Simulation summary

At the PET-OMat-S (machine-learned potential) level, hexagonal AgNiO2 (space group No. 194) shows a lowest zone-centre optic mode frequency (negative when imaginary) of 40.33 cm-1.
At the r2SCAN level, orthorhombic CN3Nb4 (space group No. 25) shows an electronic density of states near the Fermi level (within about 0.4 eV) of 0.305 states/eV per atom.